Computed values

[DFT-r2SCAN] TiSi (Pnma), freestanding 1.75-nm-thick (001)-oriented thin film, 28 atomic layers thick, both Si/Ti surface layers 1.13 Å above the subsurface Si/Ti layer as cut (remark: not checked against measurements): E − E_bulk per atom at 0 K = 0.211 eV per atom, excess energy per unit nominal surface area at 0 K = 2.01 J/m2
[RPBE on rescaled r²SCAN geometries] Al3Hf (I4/mmm), suspended 0.97 nm diameter [110]-oriented nanowire, D022, Al18Hf6 per repeat unit, i.e. 24 atoms (remark: not checked against measurements): E − E_bulk per atom at 0 K = 0.702 eV per atom, excess energy per unit nominal surface area at 0 K = 1.56 J/m2
[PBEsol on rescaled r²SCAN geometries] HfN (Fm-3m), suspended 0.44 nm diameter [100]-oriented nanowire, 6 atoms/cell, cell formula Hf3N3 (remark: not checked against measurements; run without spin, though it may be magnetic): E − E_bulk per atom at 0 K = 1.714 eV per atom, excess energy per unit nominal surface area at 0 K = 2.67 J/m2
[RPBE on rescaled r²SCAN geometries] Cu3Al (Pmmn), free-standing 0.77 nm diameter [010] nanowire, with the a axis shorter than b, 20 atoms per repeat, as Al5Cu15 (remark: not checked against measurements): E − E_bulk per atom at 0 K = 0.550 eV per atom, excess energy per unit nominal surface area at 0 K = 1.35 J/m2
[DFT-r2SCAN] HfSi2 (Cmcm), suspended 0.58 nm diameter [100]-oriented nanowire, 6 atoms/cell, cell formula Hf2Si4 (remark: not checked against measurements; magnetic here, unlike the bulk, perhaps spuriously): E − E_bulk per atom at 0 K = 1.557 eV per atom, excess energy per unit nominal surface area at 0 K = 2.24 J/m2
[PBEsol on rescaled r²SCAN geometries] TaC (Fm-3m), free-standing 0.45 nm thick (100) film, 2 atomic layers (remark: not checked against measurements): E − E_bulk per atom at 0 K = 0.614 eV per atom, excess energy per unit nominal surface area at 0 K = 1.99 J/m2
[r²SCAN on rescaled PBEsol geometries] Co (P63/mmc), suspended 1.19 nm diameter [10-10]-oriented nanowire, 46 atoms in one repeat length (remark: not checked against measurements): E − E_bulk per atom at 0 K = 0.584 eV per atom, excess energy per unit nominal surface area at 0 K = 2.65 J/m2
[RPBE on rescaled r²SCAN geometries] Ta2N (P-3m1), freestanding 1.17-nm-thick (01-11)-oriented thin film, slab of 15 atomic layers cleaved to leave Ta 0.18 Å above the underlying N plane on each face (remark: not checked against measurements): E − E_bulk per atom at 0 K = 0.237 eV per atom, excess energy per unit nominal surface area at 0 K = 1.63 J/m2